DFT results

* K2Lu2HfO6 (C2/m): r2SCAN+rVV10 theoretical density 6.65 g/cm3, decomposition energy ΔEd (compound minus competing phases) 37 meV atom⁻¹, atomization energy per atom 6.44 eV atom⁻¹
* NaCa4Ta3S12 (I-42d): DFT-r2SCAN theoretical density 3.43 g/cm3, decomposition energy ΔEd (compound minus competing phases) 68 meV atom⁻¹, atomization energy per atom 5.03 eV atom⁻¹
* AgBi2O2I3 (I4/mmm): r2SCAN+rVV10 theoretical density 7.62 g/cm3, atomization energy per atom 3.15 eV atom⁻¹, density of states at the Fermi energy 0.067 per eV per atom
* Cr2S3 (C2/m): r2SCAN+rVV10 theoretical density 3.83 g/cm3, atomization energy per atom 4.36 eV atom⁻¹ [experiment: Cr2S3 (phase not stated): density = 3.77 g/cm³ (292 K), cohesive energy = 4.05 eV per atom (heats of formation)]
* NiPdBe2 (P4/mmm): DFT-r2SCAN theoretical density 7.66 g/cm3, atomization energy per atom 4.58 eV atom⁻¹, density of states at the Fermi energy 0.336 per eV per atom
* TbFe2C2 (I4/mmm): DFT-r2SCAN theoretical density 8.74 g/cm3, decomposition energy ΔEd (compound minus competing phases) 159 meV atom⁻¹, density of states at the Fermi energy 0.45 per eV per atom
* Ag2PtBr6 (P-3): r2SCAN+rVV10 theoretical density 5.92 g/cm3, decomposition energy ΔEd (compound minus competing phases) 24 meV atom⁻¹, atomization energy per atom 2.76 eV atom⁻¹
* Cs3LiAg2Te3 (Amm2): r2SCAN+rVV10 theoretical density 5.05 g/cm3, decomposition energy ΔEd (compound minus competing phases) 20 meV atom⁻¹, atomization energy per atom 2.90 eV atom⁻¹
* RbSrIrH6 (F-43m): DFT-r2SCAN theoretical density 4.96 g/cm3, decomposition energy ΔEd (compound minus competing phases) -5 meV atom⁻¹, atomization energy per atom 3.23 eV atom⁻¹
* Sb2TeCl (R-3m): r2SCAN+rVV10 theoretical density 5.23 g/cm3, decomposition energy ΔEd (compound minus competing phases) 36 meV atom⁻¹, atomization energy per atom 2.74 eV atom⁻¹
* PdSeS (P3m1): r2SCAN+rVV10 theoretical density 6.49 g/cm3, decomposition energy ΔEd (compound minus competing phases) 51 meV atom⁻¹, atomization energy per atom 3.69 eV atom⁻¹, density of states at the Fermi energy 0.35 per eV per atom
* Hf3Al2 (P4_2/mnm): DFT-r2SCAN theoretical density 10.00 g/cm3, decomposition energy ΔEd (compound minus competing phases) 37 meV atom⁻¹, atomization energy per atom 5.63 eV atom⁻¹, density of states at the Fermi energy 0.91 per eV per atom [experiment: density = 9.941 g/cm³ (X-ray)]